PbGa2NpBr8 (P2/m); r2SCAN+rVV10; E_hull 154 meV atom⁻¹; atomization energy per atom 3.24 eV/atom; mass per unit volume 4.87 g/cm^3; heat of formation with spin-orbit effects included -1.048 eV/atom
Dy3Ru2Ge3 (Cmcm); DFT-r2SCAN; average Bader volume of Dy 17.3 Å³; average Bader volume of Ru 21.6 Å³; average Bader volume of Ge 21.4 Å³
MnFe2Co (I4/mmm); DFT-r2SCAN; unscreened plasma frequency 4.77 eV; Fermi-surface rms average of v_F 4.42 ×10⁵ m/s; product of electrical resistivity ρ and carrier mean free path λ 10.1 ×10⁻¹⁶ Ω m²; ω_p,min 4.52 eV; maximum plasma energy ħω_p 4.90 eV; resistivity scaling figure of merit ρλ for the best axis 9.29 ×10⁻¹⁶ Ω m²
Na2CeNpN4 (P2/m); DFT-r2SCAN; mean atoms-in-molecules (AIM) charge on Na 0.84 e; mean atoms-in-molecules (AIM) charge on Ce 2.00 e; mean atoms-in-molecules (AIM) charge on Np 2.29 e; mean atoms-in-molecules (AIM) charge on N -1.49 e